Simulation summary

- clean Ru(0001) surface, reaction [C4H9O3P]H* + HfCp(NMe2)3 → [C4H9O3P]Hf(C5H5)(NMe2)2* + HNMe2 (HfCp(NMe2)3 = (cyclopentadienyl)tris(dimethylamido)hafnium) at a full inhibitor layer of butylphosphonic acid (bound by BuPO3H2 → PC4H10O3* + ½ H2; 5.7 per nm²), less one molecule per cell,, supercell area of 1.57 nm²: r²SCAN+rVV10 (remark: not checked against measurements; a spectator ligand has slipped on or left its metal; the reference layer relaxed to a lower form; the separated products may be too high) ΔE_r for non-interacting reactants going to non-interacting products 1.53 eV